Task: estimate the mTASK result for RbLiSe (P4/nmm).
Answer: calculated smallest direct gap 6.014 eV

Q: What does PET-OMat-S (machine-learned potential) give for RhCu2Zn4 (I4/mmm)?
A: The bulk modulus is 110 GPa.